1. tetragonal In₃PSb₂ in I4/mmm, no. 139, ε_[001] = +1.6%, uniaxial: PET-OMAD-S (machine-learned potential) average volume per atom 25.4 Å³/atom
2. rhombohedral Mn₂STe in R3m, no. 160, under +2.25% shear between [0001] and [112̄0]: PW91 electronic density of states near the Fermi level (within about 0.2 eV) 0.544 states/eV per atom, average Fermi velocity 1.791 10⁵ m/s, spin polarization near the Fermi level -48.31 %, maximum spin magnetic moment on a single atom 4.242 Bohr magnetons